## AgZnGaSe3 [Cm], holes
HSE06 + SOC results
S (600 K, doping 1e+18 cm⁻³): 634 μV/K
S (600 K, doping 1e+19 cm⁻³): 436 μV/K
S (600 K, doping 1e+20 cm⁻³): 238 μV/K
S (600 K, doping 1e+21 cm⁻³): 64 μV/K

## cubic double perovskite BYNO, conduction electrons
r2SCAN + SOC results
S (600 K, doping 1e+18 cm⁻³): -739 μV/K
S (600 K, doping 1e+19 cm⁻³): -541 μV/K
S (600 K, doping 1e+20 cm⁻³): -343 μV/K
S (600 K, doping 1e+21 cm⁻³): -148 μV/K

## aurous sulfide [Pn-3m, No. 224], hole carriers
HSE06 + SOC results
S (600 K, doping 1e+18 cm⁻³): 529 μV/K
S (600 K, doping 1e+19 cm⁻³): 335 μV/K
S (600 K, doping 1e+20 cm⁻³): 169 μV/K
S (600 K, doping 1e+21 cm⁻³): 86 μV/K

## K3Cu3P2 [R-3m, No. 166], hole carriers
r2SCAN + SOC results
remark: The undoped crystal's own electrons and holes change the coefficient by 10 μV/K or more up to 10¹⁸ per cm³ at 900 K, and the second set's often at heavier doping and lower temperature too. Those values hang on the gap, and on giving electrons and holes the same relaxation time. r2SCAN usually makes a gap too narrow. HSE06 gives these bands a gap of 2.08 eV
S (600 K, doping 1e+18 cm⁻³): 740 μV/K
S (600 K, doping 1e+19 cm⁻³): 542 μV/K
S (600 K, doping 1e+20 cm⁻³): 346 μV/K
S (600 K, doping 1e+21 cm⁻³): 168 μV/K

## melilite-type Y2Be2GeO7, hole carriers
HSE06 + SOC results
S (600 K, doping 1e+18 cm⁻³): 839 μV/K
S (600 K, doping 1e+19 cm⁻³): 640 μV/K
S (600 K, doping 1e+20 cm⁻³): 442 μV/K
S (600 K, doping 1e+21 cm⁻³): 245 μV/K

## tetragonal perovskite BTO, conduction electrons
r2SCAN + SOC results
S (600 K, doping 1e+18 cm⁻³): -627 μV/K
S (600 K, doping 1e+19 cm⁻³): -429 μV/K
S (600 K, doping 1e+20 cm⁻³): -236 μV/K
S (600 K, doping 1e+21 cm⁻³): -69 μV/K

## Ti3SnO7 [P2_1/m, No. 11], conduction electrons
r2SCAN + SOC results
S (600 K, doping 1e+18 cm⁻³): -767 μV/K
S (600 K, doping 1e+19 cm⁻³): -569 μV/K
S (600 K, doping 1e+20 cm⁻³): -371 μV/K
S (600 K, doping 1e+21 cm⁻³): -179 μV/K

## Ag2ScInO4 [P-3m1, No. 164], hole carriers
HSE06 + SOC results
S (600 K, doping 1e+18 cm⁻³): 785 μV/K
S (600 K, doping 1e+19 cm⁻³): 586 μV/K
S (600 K, doping 1e+20 cm⁻³): 389 μV/K
S (600 K, doping 1e+21 cm⁻³): 195 μV/K